1. tetragonal WPt₂Cu in P4/mmm: DFT-r2SCAN lattice constant a 2.781 Å, lattice constant c 7.455 Å
2. orthorhombic AgCu₇ in Cmmm, neutral Va_Cu defect (site 3 of 3), Cu-rich limit, 32-atom supercell: DFT-HSE06 (remark: doubtful: it includes the strain energy of another functional's geometry) formation energy 0.82 eV
3. tetragonal Sc₄RhPd₃ in P4/mmm, Ag_Pd defect (next to 6 Pd and 8 Sc), 1-in-12 replacement: DFT-PBEsol substitution energy 1.20 eV
4. Sn6Ge5Si in P3m1, Ga substituting for Sn (site 4 of 6), 1 in 24: DFT (LDA) (remark: doubtful: the average over energy may be far from the value at the Fermi level itself, and can even change the other way) density of states within about 0.4 eV of the Fermi level 0.155 states/eV per atom